First-principles data

With PBE0, we obtain for a B-for-Si substitution (B_Si) in quartz (SiO2) (space group #154) a (+/0) charge transition level above the VBM of 0.63 eV and an acceptor ionization energy (0/-) of 2.29 eV.

With r²SCAN+rVV10 with HSE06 band edges, we obtain for Li on Cd's site in MgCd3S4 (space group P-43m) a PL FWHM (300 K, electron capture, initial charge 0) of 0.48 eV.